(101) surface of α-cristobalite SiO2 with a single-silanol density of 4.9 nm⁻², C atom (in CHNO; bonded to O and N, and to O of the surface) of reacted HNCO (turned into CH2NO2 (with OH from the slab, on Si)), coverage 0.61 per nm²
functional: PBEsol ΔSCF on r2SCAN+rVV10 geometries
remark: its lab check passed, but had no case like this; other products may be lower
core-level C 1s binding energy (from the vacuum level of the adsorbate-free surface, calibrated to one measured line): 295.32 eV

Si(100)-(2×1) slab with one OH at the same end of every dimer in a row and one H at the opposite end, C atom (in C5H8O2; bonded to O and 2 C, and to Si of the surface) of reacted acetylacetone (enol) (inserted into a surface Si-Si bond), coverage 0.85 per nm²
functional: HSE06 ΔSCF on r2SCAN+rVV10 geometries
remark: other products may be lower
core-level C 1s binding energy (from the vacuum level of the adsorbate-free surface, calibrated to one measured line): 290.70 eV

(10-10) surface of AlN with one NH2 group bound to each outermost aluminum atom and one hydrogen atom to each outermost nitrogen atom, C atom (in C3H9Si; bonded to 3 H and Si; one of 3 alike) of the adsorbed product of the step N-H* + SiMe3(NMe2) → N-SiMe3* + HNMe2, coverage 1.08 per nm²
functional: HSE06 ΔSCF on r2SCAN+rVV10 geometries
remark: its lab check passed, but had no case like this; the product may have lower forms
core-level C 1s binding energy (from the vacuum level of the adsorbate-free surface, calibrated to one measured line): 288.37 eV

bare monoclinic-phase HfO2 (-111) substrate, C atom (in C2H6N; bonded to 3 H and N; one of 2 alike) of the adsorbed product of the step Hf(NMe2)4 → Hf(NMe2)3* + NMe2*, coverage 0.76 per nm²
functional: HSE06 ΔSCF on r2SCAN+rVV10 geometries
remark: its lab check passed, but had no case like this; the product may have lower forms
core-level C 1s binding energy (from the vacuum level of the adsorbate-free surface, calibrated to one measured line): 289.87 eV

adsorbate-free Ru (0001) facet, C atom (bonded to 3 H and N; one of 6 alike) of intact adsorbed SiH(NMe2)3, coverage 0.99 per nm²
functional: r2SCAN ΔSCF on r2SCAN+rVV10 geometries
remark: its lab check passed, but had no case like this; at best metastable, as a reacted form is lower
core-level C 1s binding energy (from the Fermi level, calibrated to one measured line): 285.87 eV

adsorbate-free Mo (110) facet, C atom (in C2H5; bonded to 3 H and C, and to Mo of the surface) of reacted AlEt3 (split into C4H10Al (on Mo) and C2H5 (on Mo)), coverage 0.89 per nm²
functional: RPBE ΔSCF on r2SCAN+rVV10 geometries
remark: its lab check passed, but had no case like this; other products may be lower
core-level C 1s binding energy (from the Fermi level, calibrated to one measured line): 285.25 eV

hydroxylated α-Al2O3(0001) (15.3 bridging OH/nm²), C atom (in C8H10O2Ru; bonded to 2 H, C and Ru; one of 2 alike) of the adsorbed product of the step Ru(dmbd)(CO)3 → Ru(dmbd)(CO)2* + CO (dmbd = 2,3-dimethylbutadiene), coverage 0.73 per nm²
functional: r2SCAN ΔSCF on r2SCAN+rVV10 geometries
remark: its lab check passed, but had no case like this; the product may have lower forms
core-level C 1s binding energy (from the vacuum level of the adsorbate-free surface, calibrated to one measured line): 288.41 eV

OH-terminated amorphous InGaZnO4 (6.9 OH nm⁻²), C atom (in C2H6Ga; bonded to 3 H and Ga; one of 2 alike) of reacted GaMe3 (split into C2H6Ga (on O) and CH3 (on Ga)), coverage 0.86 per nm²
functional: PBEsol ΔSCF on r2SCAN+rVV10 geometries
remark: its lab check passed, but had no case like this; one small patch, and a learned potential made the glass; the surface is metastable, as it has a lower form; other products may be lower
core-level C 1s binding energy (from the vacuum level of the adsorbate-free surface, calibrated to one measured line): 288.64 eV

adsorbate-free Ir (111) facet, C atom (bonded to H, 2 C and Co; one of 5 alike) of intact adsorbed CoCp(CO)2, coverage 0.98 per nm²
functional: r2SCAN ΔSCF on r2SCAN+rVV10 geometries
remark: its lab check passed, but had no case like this; partly dissociated, with a bond stretched by over 18%; at best metastable, as a reacted form is lower
core-level C 1s binding energy (from the Fermi level, calibrated to one measured line): 284.36 eV

gaseous tris(dimethylamido)(methyl)tin (SnMe(NMe2)3), C atom (bonded to 3 H and Sn), isolated molecule
functional: HSE06 ΔSCF on r2SCAN+rVV10 geometries
core-level C 1s binding energy (from the vacuum level, calibrated to one measured line): 289.99 eV
core-level C 1s binding-energy shift (relative to C bonded to 4 H in gaseous CH4): -0.85 eV

gaseous diisopropylzinc (Zn(iPr)2), C atom (bonded to 3 H and C; one of 4 alike), isolated molecule
functional: RPBE ΔSCF on r2SCAN+rVV10 geometries
remark: its lab check passed, but lacked some of these elements
core-level C 1s binding energy (from the vacuum level, calibrated to one measured line): 290.18 eV
core-level C 1s binding-energy shift (relative to C bonded to 4 H in gaseous CH4): -0.66 eV

β-Si3N4(0001) with 6.0 NH2 and 6.0 NH per nm², C atom (in C6H15O3Si; bonded to 3 H and C; one of 3 alike) of the adsorbed product of the step N-H* + Si(OEt)4 → N-Si(OEt)3* + EtOH, coverage 0.67 per nm²
functional: PBEsol ΔSCF on r2SCAN+rVV10 geometries
remark: its lab check passed, but had no case like this; the product may have lower forms
core-level C 1s binding energy (from the vacuum level of the adsorbate-free surface, calibrated to one measured line): 289.30 eV

clean RuAl(110), C atom (bonded to 3 H and C; one of 2 alike) of intact adsorbed SiH3(NEt2), coverage 1.00 per nm²
functional: RPBE ΔSCF on r2SCAN+rVV10 geometries
remark: its lab check passed, but had no case like this; at best metastable, as a reacted form is lower
core-level C 1s binding energy (from the Fermi level, calibrated to one measured line): 284.91 eV